Simulation summary

formula; case; functional; Ti–Cl separation for the bond that undergoes scission in the reaction [Å]; bond order (Mayer) of the Ti–Cl bond broken on going from reactants to products; H–N separation for the bond that undergoes scission in the reaction [Å]; bond order (Mayer) of the H–N bond broken on going from reactants to products; Ti-N internuclear distance for the bond formed in going from reactants to products [Å]; Mayer bond order for the titanium–nitrogen bond established in the course of the reaction
intermediate of the gas-phase protolysis Ti(N(CH3)2)2Cl2 + N2H4 → Ti(N(CH3)2)2(NH2NH)Cl + HCl; singlet, whose only reacting bonds are the old H-N and the new Ti-N; ωB97X-D3(BJ); 4.03; 0.00; 1.06; 0.82; 2.10; 1.06